DFT results

compound  space group  system  method  remark  Arrhenius activation energy at 300 °C of the net-transport (not tracer) diffusivity of Ni (along c) [eV]  log10 of the net-transport (not tracer) diffusivity of Ni in cm²/s at 100 °C (along c)  log10 of the net-transport (not tracer) diffusivity of Ni in cm²/s at 300 °C (along c)  log10 of the net-transport (not tracer) diffusivity of Ni in cm²/s at 400 °C (along c)  prefactor of the net-transport (not tracer) diffusivity of Ni (along c) [cm²/s]  activation volume of the net-transport (not tracer) diffusivity of Ni (along c) [atomic volumes]
Al₃Ni  Pnma, #62  0.2 at.% excess Ni  r²SCAN + transition-state theory with r²SCAN vibrations  this method missed its lab check on diffusion in compounds; leaves out a mechanism that could be faster; a lower path may exist  1.73  -26.5  -18.3  -16.1  0.0007  0.06